First-principles data

At the LAK ΔSCF on r2SCAN geometries level, an O atom (neighbours Ga at 1.88 Å (which has 4 O), Ga at 1.89 Å (4 O), Ga at 1.95 Å (5 O); 1.97 Å from the defect) at an O vacancy (charge +2; the missing O was bonded to 2 Ga; nearest metals Ga at 2.4 Å, Ga at 2.7 Å, Ga at 3.0 Å, Ga at 3.3 Å and Ga at 3.5 Å) in amorphous-phase Ga₂O₃ (remark: not checked against measurements; a learned potential made the glass; without the cell's charged background, about 0.2 eV higher per unit of positive charge) shows a ΔEB(O 1s) with respect to the pristine-film O average of 0.74 eV.
According to r2SCAN ΔSCF, an O atom (neighbours Ga at 1.87 Å (which has 4 O), Ga at 1.88 Å (4 O), Zn at 1.99 Å (4 O); 3.12 Å from the defect) at interstitial H (charge -1; as H on metal; nearest metals Ga at 1.5 Å, Zn at 2.7 Å, Ga at 2.8 Å, Ga at 3.0 Å and In at 3.0 Å) in reduced-density amorphous InGaZnO₄ (ρ = 5.24 g cm⁻³) (remark: not checked against measurements; a learned potential made the glass; usually not the lowest form at this charge; without the cell's charged background, about 0.2 eV higher per unit of positive charge) has a ΔEB(O 1s) with respect to the pristine-film O average of 0.21 eV.
According to LAK ΔSCF on r2SCAN geometries, an O atom (neighbours In at 2.17 Å (which has 6 O), In at 2.20 Å (3 O), In at 2.23 Å (6 O), In at 2.34 Å (6 O); 3.5 Å from the defect) at an O vacancy (charge 0; the missing O was bonded to 3 In; nearest metals In at 1.7 Å, In at 1.8 Å, In at 2.8 Å, In at 3.3 Å and In at 3.7 Å) in indium zinc oxide (amorphous, 2 In per 1 Zn) (remark: not checked against measurements; a learned potential made the glass) has a ΔEB(O 1s) with respect to the pristine-film O average of -0.33 eV.
At the LAK ΔSCF on r2SCAN geometries level, an O atom (neighbours In at 2.07 Å (which has 4 O), In at 2.11 Å (5 O), In at 2.17 Å (6 O); 2.59 Å from the defect) at an O vacancy holding one H (charge +1; as H on metal; the missing O was bonded to 3 In; nearest metals In at 1.9 Å, In at 2.3 Å, In at 2.4 Å, In at 3.4 Å and In at 4.0 Å) in amorphous-phase In₂O₃ (remark: not checked against measurements; a learned potential made the glass; without the cell's charged background, about 0.2 eV higher per unit of positive charge) shows a ΔEB(O 1s) with respect to the pristine-film O average of -0.04 eV.
At the r2SCAN ΔSCF level, an O atom (neighbours Ga at 1.83 Å (which has 4 O), Ga at 1.86 Å (5 O), In at 2.13 Å (5 O)) in a-In–Ga–Zn–O with cation ratio In:Ga:Zn = 1:2:1 (defect-free, melt-quenched sample 3) (remark: not checked against measurements; a learned potential made the glass) shows a ΔEB(O 1s) with respect to the pristine-film O average of 0.47 eV.
At the r2SCAN ΔSCF on r2SCAN+rVV10 geometries level, an O atom (in C8H11O2Si; bonded to C and Si; one of 2 alike) of the adsorbed product of the step Si-H* + SiPh(OMe)3 → Si-SiPh(OMe)2* + MeOH on H-terminated Si(100)-(2×1) (one H per dimer atom) (coverage = 0.85/nm2) (remark: not checked against measurements; the product may have lower forms) shows a core-level O 1s binding-energy shift (relative to O bonded to C and Si in gaseous SiPh(OMe)3) of -1.05 eV, an initial-state part of the O 1s shift (relative to O bonded to C and Si in gaseous SiPh(OMe)3) of 0.56 eV and a final-state (screening) part of the O 1s shift (relative to O bonded to C and Si in gaseous SiPh(OMe)3) of -1.61 eV.
At the LAK ΔSCF on r2SCAN geometries level, an O atom (neighbours Ga at 1.88 Å (which has 4 O), In at 2.05 Å (5 O), In at 2.06 Å (5 O); 2.43 Å from the defect) at an O vacancy (charge 0; the missing O was bonded to 3 In and 1 Zn; nearest metals Zn at 1.8 Å, In at 2.1 Å, In at 2.6 Å, In at 2.7 Å and Ga at 3.1 Å) in a-In–Ga–Zn–O with cation ratio In:Ga:Zn = 4:2:3 (remark: not checked against measurements; a learned potential made the glass) shows a ΔEB(O 1s) with respect to the pristine-film O average of -0.06 eV.
According to r2SCAN ΔSCF, an O atom (neighbours Ga at 1.84 Å (which has 4 O), In at 2.18 Å (6 O), In at 2.20 Å (6 O), Zn at 2.21 Å (4 O)) in a-In–Ga–Zn–O with cation ratio In:Ga:Zn = 5:1:3 (defect-free, melt-quenched sample 1) (remark: not checked against measurements; a learned potential made the glass) has a ΔEB(O 1s) with respect to the pristine-film O average of 0.60 eV.
According to r2SCAN ΔSCF, the complex formed by an Al substitutional on Zn and a Sn substitutional on Zn in wurtzite zinc oxide (P6₃mc) (charge +1, atom: O with 1 Al at 1.76 Å, 2 Zn at 2.00 Å and 1 Sn at 2.39 Å, 1.8 Å from the defect) (remark: such values missed their lab check) has a binding-energy shift of the O 1s photoemission peak from its position in the defect-free material of 0.11 eV, an initial-state O 1s binding-energy shift with respect to the pristine crystal of 0.22 eV and a final-state contribution to the O 1s core-level shift relative to the perfect crystal of -0.11 eV.
At the HSE06 ΔSCF on r2SCAN geometries level, an O atom (of a hydroxyl; neighbours In at 2.14 Å (which has 6 O), In at 2.19 Å (6 O), In at 2.39 Å (6 O); H at 0.989 Å; 0.99 Å from the defect) at an O vacancy holding two H (charge +2; as one H on metal and a hydroxyl; the missing O was bonded to 4 In; nearest metals In at 2.0 Å, In at 2.1 Å, In at 2.4 Å, In at 2.6 Å and In at 3.5 Å) in indium zinc oxide (amorphous, 1 In per 1 Zn) (remark: a learned potential made the glass; without the cell's charged background, about 0.2 eV higher per unit of positive charge) shows a ΔEB(O 1s) with respect to the pristine-film O average of 1.35 eV.
According to RPBE ΔSCF on r2SCAN+rVV10 geometries, an O atom (bonded to Mo, and to 2 W of the surface) of intact adsorbed MoO2Cl2 on adsorbate-free W (110) facet (coverage = 0.88/nm2) (remark: not checked against measurements; partly dissociated, with a bond stretched by over 18%; at best metastable, as a reacted form is lower) has a chemical shift of the oxygen 1s binding energy relative to oxygen bonded to molybdenum in MoO₂Cl₂ vapour, corrected by adding the work function of the adsorbate-free surface of -3.26 eV.
According to LAK ΔSCF on r2SCAN geometries, an O atom (bonded to 3 Hf at 2.02 to 2.16 Å; 2.7 Å from the defect's centre; 4.4 Å into the monoclinic HfO2(010) from the electrode's outer plane) at C on O's site (2.2 Å into the monoclinic HfO2(010) from the electrode's outer plane) in a stack of metal-insulator-metal stack of monoclinic (010) HfO₂ with (001) TiN electrodes and an additional oxygen dose of 3.7 × 10¹⁴ atoms/cm² (remark: atoms' shifts narrowly missed their lab check; one small model of the interface) has an O 1s chemical shift relative to the same atom in the absence of the defect of -0.41 eV.
According to HSE06 ΔSCF on r2SCAN geometries, an O atom (of a hydroxyl; neighbours Ga at 1.86 Å (which has 4 O), Ga at 1.96 Å (5 O); H at 0.989 Å; 0.99 Å from the defect) at interstitial H (charge -1; as a hydroxyl; nearest metals Ga at 2.4 Å, Ga at 2.4 Å, Ga at 2.4 Å, Ga at 2.5 Å and Ga at 2.8 Å) in amorphous In-Ga-Zn oxide (In:Ga:Zn = 1:4:1) (remark: a learned potential made the glass; it may ionize in a larger cell; metals trap two of the electrons, and in HSE06 such forms are almost never as stable as charge +1; without the cell's charged background, about 0.2 eV higher per unit of positive charge) has a ΔEB(O 1s) with respect to the pristine-film O average of 1.33 eV.
According to r2SCAN ΔSCF, an O atom (neighbours Ga at 1.78 Å (which has 4 O), Ga at 1.85 Å (4 O), In at 2.16 Å (6 O); 2.92 Å from the defect) at an O vacancy (charge +2; the missing O was bonded to 1 In and 2 Ga; nearest metals Ga at 2.6 Å, In at 2.7 Å, Ga at 2.8 Å, Zn at 3.3 Å and Ga at 3.3 Å) in a-In–Ga–Zn–O with cation ratio In:Ga:Zn = 2:1:2 (remark: not checked against measurements; a learned potential made the glass; without the cell's charged background, about 0.2 eV higher per unit of positive charge) has a ΔEB(O 1s) with respect to the pristine-film O average of 0.39 eV.
According to r2SCAN ΔSCF, an O atom (neighbours Ga at 1.86 Å (which has 4 O), In at 2.07 Å (5 O), In at 2.08 Å (5 O); 3.33 Å from the defect) at an O vacancy holding one H (charge +1; as H on metal; the missing O was bonded to 3 In and 1 Ga; nearest metals In at 2.1 Å, In at 2.4 Å, In at 2.5 Å, Ga at 3.2 Å and Ga at 3.4 Å) in indium gallium oxide (amorphous, 3 In per 1 Ga) (remark: not checked against measurements; a learned potential made the glass; includes a lasting rearrangement of the glass; without the cell's charged background, about 0.2 eV higher per unit of positive charge) has a ΔEB(O 1s) with respect to the pristine-film O average of 0.35 eV.
According to r2SCAN ΔSCF, an O atom (neighbours Ga at 1.90 Å (which has 4 O), Zn at 1.98 Å (4 O), Zn at 2.05 Å (4 O), Zn at 2.10 Å (4 O); 1.75 Å from the defect) at an O vacancy (charge +2; the missing O was bonded to 2 Ga and 2 Zn; nearest metals Ga at 1.8 Å, Zn at 2.3 Å, Zn at 2.6 Å, Ga at 2.6 Å and Zn at 3.0 Å) in gallium zinc oxide (amorphous, 2 Ga per 1 Zn) (remark: not checked against measurements; a learned potential made the glass; includes a lasting rearrangement of the glass; without the cell's charged background, about 0.2 eV higher per unit of positive charge) has a ΔEB(O 1s) with respect to the pristine-film O average of 0.35 eV.